According to anisotropic Eliashberg theory in r²SCAN, Sc6Mg2N (Fm-3m) has a superconducting temperature by anisotropic Eliashberg theory in r2SCAN, with any correction for spin-orbit coupling of 0.0 K.
At the anisotropic Eliashberg theory in r²SCAN level, La2Ni2Cd3 (Cmmm) shows a superconducting temperature by anisotropic Eliashberg theory in r2SCAN, with any correction for spin-orbit coupling of 2.2 K.
According to anisotropic Eliashberg theory in r²SCAN, Ca2Ru5Ga9 (I4/mmm) has a superconducting temperature by anisotropic Eliashberg theory in r2SCAN, with any correction for spin-orbit coupling of 0.0 K.
At the anisotropic Eliashberg theory in r²SCAN level, In4Se3S2 (C2/m) shows a superconducting temperature by anisotropic Eliashberg theory in r2SCAN, with any correction for spin-orbit coupling of 1.1 K.
According to anisotropic Eliashberg theory in r²SCAN, B1 ZrN has a superconducting temperature by anisotropic Eliashberg theory in r2SCAN, with any correction for spin-orbit coupling of 14.3 K.
At the anisotropic Eliashberg theory in r²SCAN level, Ru2Si (Pnma) shows a superconducting temperature by anisotropic Eliashberg theory in r2SCAN, with any correction for spin-orbit coupling of 0.9 K.
According to anisotropic Eliashberg theory in r²SCAN, LiSc5Cd6 (Immm) has a superconducting temperature by anisotropic Eliashberg theory in r2SCAN, with any correction for spin-orbit coupling of 0.0 K.
At the anisotropic Eliashberg theory in r²SCAN level, YCBr (C2/m) shows a superconducting temperature by anisotropic Eliashberg theory in r2SCAN, with any correction for spin-orbit coupling of 6.4 K.